Calculated properties

formula & space group & system & theory & remark & result \\
\hline
Ru & P63/mmc & Cl-F pair (Cl off-centre on a vacant Ru site and F off-centre on a vacant Ru site), 96-site supercell, 2.58 Å apart, on lattice sites 2.71 Å apart, sharing no host neighbours, Cl beside 4 Ru, F beside 3 Ru & DFT-r2SCAN & this method missed its lab check on indium's pairs in Cu and Ag; may include binding to the vacancies beside the guests & E_b (positive if bound) 1.394 eV \\
single interstitial Cd atom in a-Si3N4 & - & defect charge +2, energetically preferred site of each cell, arithmetic mean over cells & DFT-r2SCAN & a learned potential made the glass; the guest binds to a flaw of the glass in some cells & net Bader charge of Cd 1.14 e; total magnetic moment 0.0 Bohr magnetons \\
initially bare Mo(100), then modified (added F: 5.1 per nm²) & - & recoil ejection of MoF from the surface, kick along the outward normal to the group MoF as a whole with ligands that it shared with its neighbours, which has 9 Mo-Mo and 1 F-Mo bonds to the surface and whose Mo lies 1.48 Å below the highest atom, 0.79 nm² cell at 0 K, one trajectory after a recoil of 7.331 eV & r²SCAN molecular dynamics & - & magnetic moment enclosed by the atom-centred spheres of the MoF at a simulation time of 186.34 fs 3.97 Bohr magnetons; magnetic moment enclosed by the atom-centred spheres of the MoF at a simulation time of 238.65 fs 4.00 Bohr magnetons \\
wurtzite GaN & - & Fe_Ga-Sc_Ga complex, charge +1, spin 2, about C1 symmetry, nucleus: Ga with 4 N at 1.92 to 1.98 Å, 3.23 Å from the atom with the most spin & DD-PBE0 on HSE06 geometries & the isotropic part lacks core polarization & A_iso(⁶⁹Ga) 14.7 MHz; Ga-69 dipolar hyperfine constant A_dip (A∥ = A_iso + 2A_dip) 1.93 MHz \\
Co & P63/mmc & Nb on Co's site at the prismatic ⟨a⟩ edge dislocation, Burgers vector 1/3⟨11-20⟩, line along [0001], glide plane (1-100), one defect per 8.2 Å of line & RPBE & - & distance between Nb and its closest neighboring atom in the bulk 2.57 Å; Lowdin charge of Nb, bulk -0.14 e; Hirshfeld-projected atomic moment of niobium at a bulk site, away from the dislocation 0.62 Bohr magnetons \\
beryllium-doped Hf0.5Zr0.5O2 in the polar Pca2_1 phase, Be on 3.12% of cation sites with compensating V_O on 1.56% of O sites & - & in-plane cell vectors of the polar phase's (111) plane scaled by +2% biaxial strain, own orientation of lowest energy, one special quasi-random Zr16Hf15BeO63 cell & DFT (LDA) & not checked against measurements & energy relative to the polar orthorhombic Pca2_1 film 0.0 meV per formula unit \\
MoP & P-6m2 & solute Rh atoms, chemical-potential range limited by precipitation of the pure elements or by vacancies forming spontaneously, without other compounds as competing phases & optB86b-vdW on r²SCAN geometries & the same calculation in r2SCAN missed its lab check; this route is in doubt & equilibrium E_a for P-vacancy-assisted diffusion from the ground-state site, Mo-rich 4.25 eV; equilibrium activation energy for diffusion by the P vacancy mechanism, relative to its most stable site (P-rich limit) 8.36 eV \\
the reaction Ir(CH2CHCHCH2)(Cp)* + O* → Ir(cyclo[CCHCHCHCH])(CH2CHCHCH2)* + OH* on Ir(100) & - & - & harmonic transition-state theory on RPBE//rev-vdW-DF2 & an adsorbate's ring lies on the surface, and has nearly left its metal & 300 °C reverse rate constant per site at unit coverages, log10(k/s⁻¹) -18.5 \\
one Pt atom adsorbed on the Rh(111) slab with an applied equibiaxial tensile strain of 1.5% & - & - & RPBE & the same calculation in r2SCAN+rVV10 missed its lab check on metal adatoms & E_ads (vs. isolated atom, negative = bound) -4.060 eV \\
unpassivated (110) face of rutile-structured SnO2 & - & ordered monolayer of the amine C4H11N (R-NH2 → RNH2*, R = butyl), surface density 2.33 molecules per nm², 1 in each cell & r²SCAN+rVV10 on rev-vdW-DF2 geometries & not checked against measurements; sensitive to the slab's thickness & average reaction energy per adsorbate (uncoated surface and gas as reference, negative = favourable) -2.33 eV \\
reaction H2* → 2 H* on Al-terminated Al3Ta(110) precovered with 3.6 N(CH3)2 per nm² & - & slab cell with a surface area of 1.4 nm² & RPBE//rev-vdW-DF2 & the saddle is mainly another motion than the bond's breaking & activation energy from the adsorbed reactant 1.07 eV; transition-state energy relative to the separately adsorbed products 1.39 eV; E_a,app (from the gas-phase reactant) 1.07 eV \\
the gas-phase dissociative electron attachment e⁻ + TiCl3(Me-amd) → TiCl2(Me-amd) + Cl⁻ & - & Me-amd: N,N'-dimethylacetamidinato & B2GP-PLYP-D3(BJ)//ωB97X-D3(BJ) & not checked against measurements & 0 K thermochemical threshold energy 0.04 eV \\
InP & F-43m & Ge_In at the In core of the 30° Shockley partial dislocation, Burgers vector 1/6⟨112⟩, line along ⟨110⟩, glide plane (111), core structure: glide set, with its core atoms paired along the line, one defect per 16.7 Å of line & DFT-r2SCAN & - & shortest interatomic distance from Ge in the bulk crystal (charge state +1) 2.38 Å; q_Löwdin(Ge), bulk, defect charge +1 0.35 e \\
α-cristobalite SiO2(101) with 4.9 single silanols per nm² & - & C atom (bonded to 3 H and Ga; one of 2 alike) of intact adsorbed GaMe2(OiPr), coverage 0.61 per nm² & r²SCAN ΔSCF on r²SCAN+rVV10 geometries & its lab check passed, but had no case like this & C 1s binding energy (referenced to the vacuum level of the adsorbate-free surface, calibrated to one measured line) 289.27 eV \\
amorphous Ga-Zn-O with Ga:Zn = 5:1 & - & O atom (neighbours Ga at 1.89 Å (which has 4 O), Ga at 1.90 Å (4 O), Ga at 2.02 Å (5 O), Ga at 2.05 Å (5 O); 3.69 Å from the defect) at an O vacancy (charge +2; the missing O was bonded to 3 Ga; nearest metals Ga at 1.8 Å, Ga at 1.9 Å, Ga at 2.6 Å, Ga at 3.2 Å and Ga at 3.3 Å) & LAK with a full core hole on r²SCAN geometries & such values missed their lab check; a learned potential made the glass; includes a lasting rearrangement of the glass & shift in the O K-edge absorption threshold with respect to the same atom without the defect 0.67 eV; E_centroid(with defect) − E_centroid(without defect) for the same atom's O K-edge absorption -0.11 eV \\
TiSi & Pnma & randomly distributed substitutional Ti on Si sites, defect concentration 24% on the Si sublattice, 12.0 per 100 sites overall, FM starting configuration & DFT-PBEsol & the lattice partly rebuilt itself on relaxing; a cell changed shape, which a film might not allow; relaxed without spin & volumetric mass density 4.42 g/cm^3; volumetric strain with respect to the ideal crystal with an equal number of sites (error bar of at least 0.5 percentage points) 4.3 % \\
hexagonal La2O3 & P-3m1 & Ge on La's site next to interstitial H, charge +2, atom: Ge with 4 O at 1.77 to 1.80 Å, part of the defect & DFT-r2SCAN & - & net Bader charge on Ge in the ground state 2.36 e \\
m-ZrO2 & - & Mg_Zr-V_O complex, charge -1, spin 1/2, on the O site with 3 Zr at a mean 2.09 Å, about C1 symmetry, nucleus: Zr with 6 O at 2.05 to 2.26 Å, 3.43 Å from the atom with the most spin & DFT-HSE06 & - & site spin magnetisation (Voronoi-cell integration) 0.258 electrons; spin-up minus spin-down s occupation in the atom's PAW sphere 0.023 electrons; p-orbital spin population in the atom's PAW sphere 0.006 electrons; d-orbital spin population in the atom's PAW sphere 0.112 electrons; f-electron spin density integrated over the atomic PAW sphere 0.001 electrons \\
ordered AlSb0.125As0.875 & F-43m & Mo_i center, ordered phase of the alloy & r²SCAN with HSE06 band edges & a lower state may be missing & ZPL energy for hole capture by the 0 charge state 0.97 eV; lattice relaxation energy for hole capture by the 0 charge state 0.16 eV; avg. phonon energy (h⁺ capture at q = 0) 38 meV; lower bound on the electron–phonon coupling strength (Huang–Rhys S) for hole capture at defect charge 0 4.2; classical activation energy for non-radiative capture of a hole by the defect with charge 0 1.03 eV; free-to-bound emission linewidth at 300 K (hole capture in charge state 0) 0.23 eV \\
amorphous In-Zn-O with In:Zn = 1:5 & - & Zn atom (with a share of the trapped electrons; neighbours O at 2.00, 2.04 and 2.07 Å; nearest metal Zn at 2.82 Å; 1.68 Å from the defect) at an O vacancy (charge 0; the missing O was bonded to 4 Zn; nearest metals Zn at 1.7 Å, Zn at 1.8 Å, Zn at 1.9 Å, Zn at 2.1 Å and Zn at 3.2 Å) & LAK on r²SCAN geometries & such values missed their lab check; a learned potential made the glass; it may ionize in a larger cell; the sign means little, as η is near 1 & ⁶⁷Zn quadrupolar coupling constant C_Q 18.8 MHz; quadrupole asymmetry parameter η 0.85 \\
gas-phase abstraction reaction of RuCl2(CO)3 with CH3 to give RuCl(CO)3 and CH3Cl & - & - & ωB97X-D3(BJ) & - & change in entropy from reactants to products at 298 K and 1 bar 12.3 J/(mol K); ZPE correction to ΔH_rxn 15.1 kJ mol⁻¹ \\
Ga segregated at the Σ3 (112)[1-10] symmetric tilt grain boundary in fcc Cu & - & replacing the least crowded copper atom, one solute atom for every 0.63 nm² & DFT-r2SCAN & this method missed its lab check & energy change on moving the solute from a substitutional site in bulk Cu to the segregation site -0.06 eV \\
a bilayer of α-In2Se3-type Al2Te3 (fourfold side down) on α-In2Se3-type Al2Te3 (fourfold side up) with its upper layer shifted 1/6 of the cell's long diagonal from AcBbA AbBcA stacking & - & sites lettered from the bottom, anions in capitals, AcBbA BcCaB is at 1/3 & r²SCAN+rVV10 & not checked against measurements & bilayer energy minus that of the AcBbA BcCaB stacking order 46.38 meV per unit cell; interlayer distance between facing atomic planes 3.935 Å; potential step ΔV (upper minus lower vacuum) -3.5 mV \\
(2×1) Si(100) with Cl on every dimer atom, one each & - & etch step (*Si)2SiCl2 + Br(g) → (*Si)SiBrCl2 + *Si• (Br• breaking the Si-Si back bond; once the site has reacted with 1 Cl2), 1.18 nm² slab cell & transition-state theory on r²SCAN+rVV10 & this method missed its lab check on barriers; includes the strain of a crowded layer; semilocal DFT tends to lower or remove radicals' barriers; the path was followed in a higher electronic state & log10 of the surface reaction rate constant in s⁻¹ at 25 °C, from the adsorbed state 10.7; log10 of the surface reaction rate constant in s⁻¹ at 250 °C, from the adsorbed state 11.3; log10 of the surface reaction rate constant in s⁻¹ at 600 °C, from the adsorbed state 11.6 \\